* amorphous gallium zinc oxide with an atomic Ga:Zn ratio of 1:2, O atom (neighbours Zn at 1.91 Å (which has 4 O), Zn at 1.91 Å (4 O), Zn at 1.95 Å (4 O)), defect-free, melt-quenched sample 4, broadened by 1 eV, energy scale aligned to the experimental peak of ZnO: r2SCAN with a full core hole (remark: not checked against measurements; a learned potential made the glass) cross section at the 1st of 4 maxima in the O K-edge NEXAFS spectrum 1.04 Mb, O K-edge absorption cross section at the 2nd of 4 peaks 0.97 Mb, O K-edge XAS peak height (absolute cross section, 3rd of 4 peaks) 0.48 Mb, absolute height of the 4th of 4 oxygen K-edge XAS peaks 0.43 Mb
* amorphous InGaZnO4 of low density (5.24 g/cm³), O atom (neighbours Ga at 1.75 Å (which has 3 O), Ga at 1.90 Å (4 O), Zn at 1.96 Å (4 O); 2.95 Å from the defect) at an O vacancy (charge +2; the missing O was bonded to 2 In and 1 Ga; nearest metals In at 2.4 Å, Ga at 2.5 Å, In at 2.6 Å, Ga at 3.2 Å and In at 3.4 Å), 1 eV broadening, energy scale calibrated to ZnO's measured peak: r2SCAN with half a core hole (remark: not checked against measurements; a learned potential made the glass) cross section at the 1st of 2 maxima in the O K-edge NEXAFS spectrum 0.86 Mb, O K-edge absorption cross section at the 2nd of 2 peaks 1.12 Mb
* amorphous gallium zinc oxide with an atomic Ga:Zn ratio of 5:1, O atom (neighbours Ga at 1.84 Å (which has 4 O), Ga at 1.90 Å (5 O), Ga at 2.05 Å (5 O)), defect-free, melt-quenched sample 8, broadened by 1 eV, energy scale aligned to the experimental peak of ZnO: r2SCAN with half a core hole (remark: not checked against measurements; a learned potential made the glass) cross section at the 1st of 4 maxima in the O K-edge NEXAFS spectrum 1.13 Mb, O K-edge absorption cross section at the 2nd of 4 peaks 1.14 Mb, O K-edge XAS peak height (absolute cross section, 3rd of 4 peaks) 0.80 Mb, absolute height of the 4th of 4 oxygen K-edge XAS peaks 0.42 Mb